Simulation summary

Formula & Symmetry & System & Theory & Result \\
\hline
CuGa0.75B0.25S2 & I-42d & random alloy & r2SCAN & volume 17.4 Å³ per atom \\
fluorite-type CaF₂ & - & diffusion of interstitial K, charge state +1 & r2SCAN & migration barrier (in all three dimensions) 2.21 eV \\
Ca₃Ag₄In₂(20-1) slab & C2/m & terminated by CaAg over Ag & r2SCAN & work function 2.81 eV \\
SrGe2P2 & P42mc & C on P's site & r2SCAN with HSE06 band edges & transition level above valence band (0/-1) 0.01 eV; transition level below conduction band (0/-1) 1.11 eV \\
Sr₃Ti₂O₅F₄(001) slab & I4/mmm & terminated by TiO₂ over SrO, from the bulk band edges & HSE06 & ionization potential 6.49 eV \\
MnCo₃Ga₂(110) slab & Cmmm & terminated by half a layer of Mn over Co & r2SCAN & moment within spheres of topmost atoms (Mn) 3.94 μB; moment within spheres of topmost atoms (Co) 1.67 μB \\
orthorhombic Cu₃AsS₄(010) slab & - & terminated by CuAsS₂ over Cu₂S₂, from the bulk band edges & HSE06 & electron affinity 5.04 eV \\
Ba3SrRu2O9 & C2/c & (010) surface, ending in half a plane of Ba2Sr2 over O, from the bulk band edges & r2SCAN & ionization potential 2.99 eV \\